Calculated properties

PBEsol + non-self-consistent spin-orbit coupling on rescaled r2SCAN geometries gives an unsupported (0001) film with a thickness of 0.8 nm, made of MoP (#187) (5 atomic layers, Mo-terminated on both sides, ordered H adlayer of 5.5 atoms/nm² on the top surface, T = 300 K, transport along [1-100]) (remark: not checked against measurements; functionals differ widely on its moments) a ballistic electrical conductance per unit transverse length of 8.61 G₀/nm, a ballistic Landauer conductance per cross-sectional area G/A of 0.845 ×10¹⁵ S/m², a bulk-normalized ballistic conductance per area of 1.36, a conductivity ratio σ/σ_bulk assuming equal, constant relaxation times of 0.534 and a ballistic conductance relative to the clean film along the same crystal direction of 0.828.
PBEsol + non-self-consistent spin-orbit coupling on rescaled r2SCAN geometries predicts that an unsupported (110) film with a thickness of 0.7 nm, made of Ta (#229) (3 monolayers, 300 K, transport along [001]) (remark: not checked against measurements) has a ballistic electrical conductance per unit transverse length of 16.3 G₀/nm, a ballistic Landauer conductance per cross-sectional area G/A of 1.82 ×10¹⁵ S/m², a bulk-normalized ballistic conductance per area of 0.975 and a conductivity ratio σ/σ_bulk assuming equal, constant relaxation times of 0.902.
PBEsol on rescaled r2SCAN geometries gives an unsupported (100) film with a thickness of 1.24 nm, made of CoSi2 (#225) (9 atomic layers, Si-terminated on both sides, ordered Cl adlayer of 7.1 atoms/nm² on the top surface, T = 300 K, transport along [001]) (remark: not checked against measurements) a width-normalized ballistic conductance at ΔEF = -0.2 eV of 12.9 G₀/nm, a width-normalized ballistic conductance at ΔEF = -0.1 eV of 12.5 G₀/nm, a width-normalized ballistic conductance at ΔEF = +0.1 eV of 12.2 G₀/nm and a width-normalized ballistic conductance at ΔEF = +0.2 eV of 11.0 G₀/nm.
RPBE on rescaled r2SCAN geometries predicts that an unsupported (110) film with a thickness of 1.21 nm, made of Rh (#225) (9 monolayers, 300 K, transport along [1-10]) (remark: not checked against measurements; functionals differ widely on its moments) has a width-normalized ballistic conductance at ΔEF = -0.2 eV of 24.8 G₀/nm, a width-normalized ballistic conductance at ΔEF = -0.1 eV of 25.6 G₀/nm, a width-normalized ballistic conductance at ΔEF = +0.1 eV of 27.0 G₀/nm and a width-normalized ballistic conductance at ΔEF = +0.2 eV of 29.2 G₀/nm.
RPBE on rescaled r2SCAN geometries gives an unsupported (100) film with a thickness of 0.83 nm, made of IrSi (#62) (9 atomic layers thick, terminated on each side by Si 1.00 Å above the next Ir plane before relaxation, current in the [010] direction at 300 K) (remark: not checked against measurements) a width-normalized ballistic conductance at ΔEF = -0.2 eV of 7.44 G₀/nm, a width-normalized ballistic conductance at ΔEF = -0.1 eV of 6.69 G₀/nm, a width-normalized ballistic conductance at ΔEF = +0.1 eV of 5.94 G₀/nm and a width-normalized ballistic conductance at ΔEF = +0.2 eV of 5.77 G₀/nm.
PBEsol on rescaled r2SCAN geometries predicts that an unsupported (100) film with a thickness of 0.77 nm, made of NiSi (#62) (atomic layers: 12, termination: Si on Ni (both surfaces), as-cut outer layer spacing: 0.87 Å, adsorbate: Cl (ordered, top surface), coverage: 5.4 atoms/nm², temperature: 300 K, current direction: [010]) (remark: not checked against measurements) has a width-normalized ballistic conductance at ΔEF = -0.2 eV of 6.38 G₀/nm, a width-normalized ballistic conductance at ΔEF = -0.1 eV of 5.75 G₀/nm, a width-normalized ballistic conductance at ΔEF = +0.1 eV of 5.78 G₀/nm and a width-normalized ballistic conductance at ΔEF = +0.2 eV of 4.78 G₀/nm.
r²SCAN gives an unsupported (111) film with a thickness of 0.73 nm, made of Mo (#229) (8 atomic planes, ordered array of 5.8 N adatoms per nm² on the upper surface, at 300 K, current flow in the [1-21] direction) (remark: not checked against measurements) a width-normalized ballistic conductance at ΔEF = -0.2 eV of 6.61 G₀/nm, a width-normalized ballistic conductance at ΔEF = -0.1 eV of 5.77 G₀/nm, a width-normalized ballistic conductance at ΔEF = +0.1 eV of 3.79 G₀/nm and a width-normalized ballistic conductance at ΔEF = +0.2 eV of 5.16 G₀/nm.
RPBE on rescaled r2SCAN geometries gives an unsupported (100) film with a thickness of 1.43 nm, made of Cu (#225) (8 monolayers, 300 K, transport along [001]) (remark: not checked against measurements) a width-normalized ballistic conductance at ΔEF = -0.2 eV of 18.2 G₀/nm, a width-normalized ballistic conductance at ΔEF = -0.1 eV of 18.2 G₀/nm, a width-normalized ballistic conductance at ΔEF = +0.1 eV of 19.0 G₀/nm and a width-normalized ballistic conductance at ΔEF = +0.2 eV of 19.5 G₀/nm.
PBEsol on rescaled r2SCAN geometries predicts that a free-standing 0.91 nm thick (110) film of WSi2 (I4/mmm) (4 atomic layers, 300 K, current along [1-1-1]) (remark: not checked against measurements) has a ballistic electrical conductance per unit transverse length of 6.92 G₀/nm, a ballistic Landauer conductance per cross-sectional area G/A of 0.591 ×10¹⁵ S/m², a bulk-normalized ballistic conductance per area of 3.52 and a conductivity ratio σ/σ_bulk assuming equal, constant relaxation times of 1.93.
r²SCAN gives a free-standing 0.42 nm thick (111) film of RuSi (Pm-3m) (5 atomic layers, both faces Si-terminated, 300 K, current along [1-21]) (remark: not checked against measurements) a width-normalized ballistic conductance at ΔEF = -0.2 eV of 3.96 G₀/nm, a width-normalized ballistic conductance at ΔEF = -0.1 eV of 4.27 G₀/nm, a width-normalized ballistic conductance at ΔEF = +0.1 eV of 5.24 G₀/nm and a width-normalized ballistic conductance at ΔEF = +0.2 eV of 4.54 G₀/nm.
PBEsol on rescaled r2SCAN geometries predicts that a free-standing 1.16 nm thick (100) film of Ir (Fm-3m) (6 atomic layers, 300 K, current along [011]) (remark: not checked against measurements) has a ballistic electrical conductance per unit transverse length of 25.8 G₀/nm, a ballistic Landauer conductance per cross-sectional area G/A of 1.74 ×10¹⁵ S/m², a bulk-normalized ballistic conductance per area of 0.850 and a conductivity ratio σ/σ_bulk assuming equal, constant relaxation times of 0.682.
RPBE on rescaled r2SCAN geometries gives an unsupported (110) film with a thickness of 0.63 nm, made of AlRu (#221) (3 atomic planes, ordered array of 7.9 O adatoms per nm² on the upper surface, at 300 K, current flow in the [001] direction) (remark: not checked against measurements; functionals differ widely on its moments) a ballistic electrical conductance per unit transverse length of 9.86 G₀/nm, a ballistic Landauer conductance per cross-sectional area G/A of 1.19 ×10¹⁵ S/m², a bulk-normalized ballistic conductance per area of 0.961, a conductivity ratio σ/σ_bulk assuming equal, constant relaxation times of 0.653 and a ballistic conductance relative to the clean film along the same crystal direction of 1.18.
r²SCAN gives a free-standing 1.8 nm thick (112) film of TaAs (I41md) (16 atomic layers, unlike faces with the top one Ta-terminated, 300 K, current along [11-1]) (remark: not checked against measurements; magnetic here, unlike the bulk, perhaps spuriously; functionals differ widely on its moments; very sensitive to the Fermi level) a ballistic electrical conductance per unit transverse length of 1.36 G₀/nm, a ballistic Landauer conductance per cross-sectional area G/A of 0.0587 ×10¹⁵ S/m², a bulk-normalized ballistic conductance per area of 2.39, a conductivity ratio σ/σ_bulk assuming equal, constant relaxation times of 0.908 and a majority-spin ballistic conductance fraction G_maj/(G_maj + G_min) of 50 %.
PBEsol on rescaled r2SCAN geometries gives an unsupported (111) film with a thickness of 0.95 nm, made of Au (#225) (4 monolayers, 300 K, transport along [10-1]) (remark: not checked against measurements) a width-normalized ballistic conductance at ΔEF = -0.2 eV of 11.5 G₀/nm, a width-normalized ballistic conductance at ΔEF = -0.1 eV of 11.6 G₀/nm, a width-normalized ballistic conductance at ΔEF = +0.1 eV of 11.8 G₀/nm and a width-normalized ballistic conductance at ΔEF = +0.2 eV of 11.9 G₀/nm.
PBEsol + non-self-consistent spin-orbit coupling on rescaled r2SCAN geometries predicts that an unsupported (111) film with a thickness of 1.83 nm, made of W (#229) (20 monolayers, 300 K, transport along [10-1]) (remark: not checked against measurements) has a ballistic electrical conductance per unit transverse length of 8.96 G₀/nm, a ballistic Landauer conductance per cross-sectional area G/A of 0.381 ×10¹⁵ S/m², a bulk-normalized ballistic conductance per area of 0.462 and a conductivity ratio σ/σ_bulk assuming equal, constant relaxation times of 0.199.
PBEsol on rescaled r2SCAN geometries gives a free-standing 1.02 nm thick (001) film of TiAl (P4/mmm) (indices of the four-atom cell, 5 atomic layers, both faces Al-terminated, 300 K, current along [100]) (remark: not checked against measurements) a ballistic electrical conductance per unit transverse length of 9.81 G₀/nm, a ballistic Landauer conductance per cross-sectional area G/A of 0.752 ×10¹⁵ S/m², a bulk-normalized ballistic conductance per area of 0.841 and a conductivity ratio σ/σ_bulk assuming equal, constant relaxation times of 0.710.
PBEsol on rescaled r2SCAN geometries gives an unsupported (111) film with a thickness of 1.15 nm, made of Al (#225) (5 atomic planes, ordered array of 7.3 H adatoms per nm² on the upper surface, at 300 K, current flow in the [1-21] direction) (remark: not checked against measurements) a width-normalized ballistic conductance at ΔEF = -0.2 eV of 14.5 G₀/nm, a width-normalized ballistic conductance at ΔEF = -0.1 eV of 15.0 G₀/nm, a width-normalized ballistic conductance at ΔEF = +0.1 eV of 15.5 G₀/nm and a width-normalized ballistic conductance at ΔEF = +0.2 eV of 15.4 G₀/nm.
r²SCAN gives an unsupported (111) film with a thickness of 0.24 nm, made of Ag (#225) (1 monolayer, 300 K, transport along [10-1]) (remark: not checked against measurements) a ballistic electrical conductance per unit transverse length of 3.03 G₀/nm, a ballistic Landauer conductance per cross-sectional area G/A of 0.989 ×10¹⁵ S/m², a bulk-normalized ballistic conductance per area of 1.09 and a conductivity ratio σ/σ_bulk assuming equal, constant relaxation times of 1.14.
PBEsol + non-self-consistent spin-orbit coupling on rescaled r2SCAN geometries gives an unsupported (111) film with a thickness of 0.81 nm, made of RhSi (#198) (Rh-terminated upper face with the next Si layer 0.81 Å below the cut, dissimilar lower face, 12 atomic layers, I ∥ [10-1] at 300 K) (remark: not checked against measurements; very sensitive to the Fermi level) a ballistic electrical conductance per unit transverse length of 2.68 G₀/nm, a ballistic Landauer conductance per cross-sectional area G/A of 0.257 ×10¹⁵ S/m², a bulk-normalized ballistic conductance per area of 2.59 and a conductivity ratio σ/σ_bulk assuming equal, constant relaxation times of 1.27.
PBEsol on rescaled r2SCAN geometries gives an unsupported (100) film with a thickness of 0.5 nm, made of Nb (#229) (3 monolayers, 300 K, transport along [001]) (remark: not checked against measurements) a ballistic electrical conductance per unit transverse length of 7.16 G₀/nm, a ballistic Landauer conductance per cross-sectional area G/A of 1.13 ×10¹⁵ S/m², a bulk-normalized ballistic conductance per area of 0.570 and a conductivity ratio σ/σ_bulk assuming equal, constant relaxation times of 0.552.
PBEsol + non-self-consistent spin-orbit coupling on rescaled r2SCAN geometries predicts that an unsupported (11-20) film with a thickness of 1.76 nm, made of Ru (#194) (13 monolayers, 300 K, transport along [1-100]) (remark: not checked against measurements; functionals differ widely on its moments) has a width-normalized ballistic conductance at ΔEF = -0.2 eV of 14.6 G₀/nm, a width-normalized ballistic conductance at ΔEF = -0.1 eV of 14.9 G₀/nm, a width-normalized ballistic conductance at ΔEF = +0.1 eV of 17.0 G₀/nm and a width-normalized ballistic conductance at ΔEF = +0.2 eV of 17.3 G₀/nm.
PBEsol + non-self-consistent spin-orbit coupling gives an unsupported (111) film with a thickness of 0.9 nm, made of Pt (#225) (4 monolayers, 300 K, transport along [1-21]) (remark: not checked against measurements) a width-normalized ballistic conductance at ΔEF = -0.2 eV of 18.2 G₀/nm, a width-normalized ballistic conductance at ΔEF = -0.1 eV of 18.4 G₀/nm, a width-normalized ballistic conductance at ΔEF = +0.1 eV of 15.6 G₀/nm and a width-normalized ballistic conductance at ΔEF = +0.2 eV of 15.3 G₀/nm.
PBEsol on rescaled r2SCAN geometries predicts that a free-standing 1.78 nm thick (11-20) film of Os (P63/mmc) (13 atomic layers, 300 K, current along [0001]) (remark: not checked against measurements; the relaxation wasn't fully converged; functionals differ widely on its moments) has a ballistic electrical conductance per unit transverse length of 22.4 G₀/nm, a ballistic Landauer conductance per cross-sectional area G/A of 0.979 ×10¹⁵ S/m², a bulk-normalized ballistic conductance per area of 0.678 and a conductivity ratio σ/σ_bulk assuming equal, constant relaxation times of 0.396.
RPBE on rescaled r2SCAN geometries predicts that an unsupported (100) film with a thickness of 1.75 nm, made of CoSi (#198) (at 300 K, transport along the better-conducting in-plane <100> axis, 32 atomic layers thick, two Co/Si surfaces each cut 1.32 Å above the adjacent Co/Si layer) (remark: not checked against measurements; functionals differ widely on its moments) has a width-normalized ballistic conductance at ΔEF = -0.2 eV of 6.05 G₀/nm, a width-normalized ballistic conductance at ΔEF = -0.1 eV of 5.61 G₀/nm, a width-normalized ballistic conductance at ΔEF = +0.1 eV of 3.79 G₀/nm and a width-normalized ballistic conductance at ΔEF = +0.2 eV of 3.41 G₀/nm.
r²SCAN predicts that a free-standing 1.06 nm thick (110) film of IrAl (Pm-3m) (5 atomic layers, with 7.9 Cl atoms/nm² adsorbed in an ordered layer on the top face, 300 K, current along [001]) (remark: not checked against measurements; the adsorbed atoms are so close that they probably repel and overlap) has a ballistic electrical conductance per unit transverse length of 9.05 G₀/nm, a ballistic Landauer conductance per cross-sectional area G/A of 0.662 ×10¹⁵ S/m², a bulk-normalized ballistic conductance per area of 2.05, a conductivity ratio σ/σ_bulk assuming equal, constant relaxation times of 1.91 and a ballistic conductance relative to the clean film along the same crystal direction of 0.838.
RPBE on rescaled r2SCAN geometries predicts that an unsupported (110) film with a thickness of 1.8 nm, made of NTi (#225) (12 monolayers, 300 K, transport along [001]) (remark: not checked against measurements; functionals differ widely on its moments) has a ballistic electrical conductance per unit transverse length of 23.3 G₀/nm, a ballistic Landauer conductance per cross-sectional area G/A of 0.996 ×10¹⁵ S/m², a bulk-normalized ballistic conductance per area of 0.906 and a conductivity ratio σ/σ_bulk assuming equal, constant relaxation times of 0.742.
r²SCAN predicts that an unsupported (111) film with a thickness of 2.18 nm, made of NiSi2 (#225) (21 atomic layers thick, terminated on each side by Si 0.78 Å above the next Ni plane before relaxation, current in the [10-1] direction at 300 K) (remark: not checked against measurements) has a width-normalized ballistic conductance at ΔEF = -0.2 eV of 11.9 G₀/nm, a width-normalized ballistic conductance at ΔEF = -0.1 eV of 12.2 G₀/nm, a width-normalized ballistic conductance at ΔEF = +0.1 eV of 14.8 G₀/nm and a width-normalized ballistic conductance at ΔEF = +0.2 eV of 15.4 G₀/nm.
RPBE on rescaled r2SCAN geometries gives an unsupported (001) film with a thickness of 1.7 nm, made of Si2Ti (#70) (a < b < c, 8 atomic layers thick, T = 300 K, transport along [1-10]) (remark: not checked against measurements) a ballistic electrical conductance per unit transverse length of 10.5 G₀/nm, a ballistic Landauer conductance per cross-sectional area G/A of 0.473 ×10¹⁵ S/m², a bulk-normalized ballistic conductance per area of 0.771 and a conductivity ratio σ/σ_bulk assuming equal, constant relaxation times of 0.503.
PBEsol on rescaled r2SCAN geometries gives an unsupported (100) film with a thickness of 0.61 nm, made of Al3Sc (#221) (3 atomic layers, Al-terminated on both sides, ordered F adlayer of 6 atoms/nm² on the top surface, T = 300 K, transport along [011]) (remark: not checked against measurements) a ballistic electrical conductance per unit transverse length of 5.07 G₀/nm, a ballistic Landauer conductance per cross-sectional area G/A of 0.644 ×10¹⁵ S/m², a bulk-normalized ballistic conductance per area of 1.12, a conductivity ratio σ/σ_bulk assuming equal, constant relaxation times of 0.882 and a ballistic conductance relative to the clean film along the same crystal direction of 0.911.
PBEsol on rescaled r2SCAN geometries predicts that an unsupported (001) film with a thickness of 0.78 nm, made of MoSi2 (#139) (6 atomic layers thick, terminated on each side by Si 1.29 Å above the next Mo plane before relaxation, current in the [010] direction at 300 K) (remark: not checked against measurements; very sensitive to the Fermi level) has a width-normalized ballistic conductance at ΔEF = -0.2 eV of 8.07 G₀/nm, a width-normalized ballistic conductance at ΔEF = -0.1 eV of 5.61 G₀/nm, a width-normalized ballistic conductance at ΔEF = +0.1 eV of 6.36 G₀/nm and a width-normalized ballistic conductance at ΔEF = +0.2 eV of 7.36 G₀/nm.
r2SCAN on rescaled PBEsol geometries predicts that an unsupported (110) film with a thickness of 1.2 nm, made of AlCo (#221) (6 monolayers, 300 K, transport along [001]) (remark: not checked against measurements) has a ballistic electrical conductance per unit transverse length of 10.6 G₀/nm, a ballistic Landauer conductance per cross-sectional area G/A of 0.685 ×10¹⁵ S/m², a bulk-normalized ballistic conductance per area of 1.65 and a conductivity ratio σ/σ_bulk assuming equal, constant relaxation times of 1.25.
RPBE on rescaled r2SCAN geometries predicts that a free-standing 0.66 nm thick (111) film of ZrN (Fm-3m) (5 atomic layers, both faces Zr-terminated, 300 K, current along [1-21]) (remark: not checked against measurements) has a ballistic electrical conductance per unit transverse length of 5.16 G₀/nm, a ballistic Landauer conductance per cross-sectional area G/A of 0.600 ×10¹⁵ S/m², a bulk-normalized ballistic conductance per area of 0.537, a conductivity ratio σ/σ_bulk assuming equal, constant relaxation times of 0.175 and a majority-spin ballistic conductance fraction G_maj/(G_maj + G_min) of 23 %.